Simulation summary

Compound, Symmetry, System, Method, Remark, Result
Ti2Mo5, R-3m, -, rMS-RPBEl, doubtful: it includes the strain energy of another functional's geometry, enthalpy of formation -0.13 eV/atom
LaPd2Al4Si, P4/nmm, "neutral point defect v(Pd) (8-fold site), calculated in a cell of 32 atoms", LAK, -, electronic DOS in a window of about ±0.4 eV centered on the Fermi energy 0.340 states/eV per atom
(001) MoGe2O6 surface, C2/c, 10.6 Å slab, DFT-PBEsol, -, net magnetization 0.11 μ_B/atom
(101) BaRh2B2 surface, I4/mmm, 7.3 Å slab, HISS+SOC, doubtful, electronic DOS in a window of about ±0.2 eV centered on the Fermi energy 0.267 states/eV per atom